r2SCAN predicts that an O atom (bonded to 1 In, 1 Ga and 1 Zn; 2.75 Å from the defect) at interstitial H (charge +1; as a hydroxyl; nearest metals In at 2.6 Å, Ga at 2.6 Å, In at 3.0 Å, Ga at 3.0 Å and Zn at 3.5 Å) in underdense amorphous InGaZnO4 of density 5.53 g/cm³ (remark: such values missed their lab check; a learned potential made the glass; includes a lasting rearrangement of the glass) has a quadrupole coupling C_Q of ¹⁷O of 5.02 MHz and a field-gradient asymmetry η of 0.20.